Simulation summary

Q: What does r2SCAN give for Zn2GaMoN4 in Pmn21?
A: The bulk modulus B is 170 GPa.

When Ga2O (phase not stated) is measured, the density is 4.77 g/cm³.
Task: estimate the r2SCAN result for Ga2O in P-1, triclinic.
Answer: mass per unit volume 5.42 g/cm3, E_compound − E_competing phases 51 meV atom⁻¹, cohesive energy of the solid 3.97 eV per atom and DOS(E_F) 0.11 per eV per atom